Simulation summary

Q: What does r2SCAN with spin–orbit coupling give for TaSb2 (C2/m) (remark: The undoped crystal's own electrons and holes change the coefficient by 10 μV/K or more up to 10²⁰ per cm³ at 300 K, up to 10²¹ at 600 K and up to 10²¹ at 900 K, and the second set's often at heavier doping and lower temperature too. Those values, of which some even have their sign reversed, hang on the overlap, and on giving electrons and holes the same relaxation time. HSE06 gives these bands no gap)?
A: The Seebeck coefficient α (undoped, direction of maximum σ, T = 300 K) is -11 uV/K, the Seebeck coefficient α (undoped, direction of maximum σ, T = 600 K) is -25 uV/K, the Seebeck coefficient α (undoped, direction of maximum σ, T = 900 K) is -35 uV/K, the Seebeck coefficient α without doping (second most conductive axis, T = 300 K) is -11 uV/K, the Seebeck coefficient α without doping (second most conductive axis, T = 600 K) is -18 uV/K and the Seebeck coefficient α without doping (second most conductive axis, T = 900 K) is -21 uV/K.

Q: What does r2SCAN with spin–orbit coupling give for CuSnSeF (P4/nmm) (remark: The undoped crystal's own electrons and holes change the coefficient by 10 μV/K or more up to 10¹⁸ per cm³ at 600 K and up to 10¹⁹ at 900 K, and the second set's often at heavier doping and lower temperature too. Those values, of which some even have their sign reversed, hang on the gap, and on giving electrons and holes the same relaxation time. r2SCAN usually makes a gap too narrow. HSE06 gives these bands a gap of 1.23 eV)?
A: The Seebeck coefficient along a at zero doping and T = 600 K is -110 uV/K, the Seebeck coefficient along a at zero doping and T = 900 K is -77 uV/K, the Seebeck coefficient S<sub>c</sub> of the undoped material at 600 K is -721 uV/K and the Seebeck coefficient S<sub>c</sub> of the undoped material at 900 K is -542 uV/K.

Q: What does r2SCAN with spin–orbit coupling give for CrVO4-type thallium(III) phosphate?
A: The Seebeck coefficient along a at zero doping and T = 900 K is -657 uV/K, the intrinsic S<sub>bb</sub>(900 K) is -574 uV/K and the Seebeck coefficient S<sub>c</sub> of the undoped material at 900 K is -604 uV/K.

Task: estimate the r2SCAN with spin–orbit coupling result for MgHg<sub>4</sub>Te<sub>5</sub> (I-4m2) (remark: The undoped crystal's own electrons and holes change the coefficient by 10 μV/K or more up to 10¹⁹ per cm³ at 300 K, up to 10¹⁹ at 600 K and up to 10²⁰ at 900 K, and the second set's often at heavier doping and lower temperature too. Those values, of which some even have their sign reversed, hang on the gap, and on giving electrons and holes the same relaxation time. r2SCAN usually makes a gap too narrow. HSE06 gives these bands a gap of 0.22 eV).
Answer: Seebeck coefficient at zero doping and T = 300 K -76 uV/K, Seebeck coefficient at zero doping and T = 600 K -73 uV/K and Seebeck coefficient at zero doping and T = 900 K -70 uV/K

Task: estimate the HSE06 with spin–orbit coupling result for SrCaZnSb<sub>2</sub> (Cmc2<sub>1</sub>).
Answer: Seebeck coefficient along a at zero doping and T = 300 K -549 uV/K, Seebeck coefficient along a at zero doping and T = 600 K -321 uV/K, Seebeck coefficient along a at zero doping and T = 900 K -241 uV/K, intrinsic S<sub>bb</sub>(300 K) 224 uV/K, intrinsic S<sub>bb</sub>(600 K) 150 uV/K and intrinsic S<sub>bb</sub>(900 K) 134 uV/K

Q: What does HSE06 with spin–orbit coupling give for BaCu<sub>2</sub>Se<sub>2</sub> (I4/mmm)?
A: The Seebeck coefficient along a at zero doping and T = 600 K is -751 uV/K, the Seebeck coefficient along a at zero doping and T = 900 K is -494 uV/K, the Seebeck coefficient S<sub>c</sub> of the undoped material at 600 K is 1100 uV/K and the Seebeck coefficient S<sub>c</sub> of the undoped material at 900 K is 802 uV/K.

Q: What does r2SCAN with spin–orbit coupling give for BaAg<sub>2</sub>SnSe<sub>3</sub>S (P1) (remark: The undoped crystal's own electrons and holes change the coefficient by 10 μV/K or more up to 10¹⁸ per cm³ at 600 K and up to 10¹⁹ at 900 K, and the second set's often at heavier doping and lower temperature too. Those values hang on the gap, and on giving electrons and holes the same relaxation time. r2SCAN usually makes a gap too narrow. HSE06 gives these bands a gap of 0.98 eV)?
A: The Seebeck coefficient at zero doping and T = 300 K is -143 uV/K, the Seebeck coefficient at zero doping and T = 600 K is -68 uV/K and the Seebeck coefficient at zero doping and T = 900 K is -12 uV/K.

Task: estimate the HSE06 with spin–orbit coupling result for BaCaTe<sub>4</sub> (P4/nbm).
Answer: Seebeck coefficient along a at zero doping and T = 600 K 29 uV/K, Seebeck coefficient along a at zero doping and T = 900 K 10 uV/K, Seebeck coefficient S<sub>c</sub> of the undoped material at 600 K 104 uV/K and Seebeck coefficient S<sub>c</sub> of the undoped material at 900 K 26 uV/K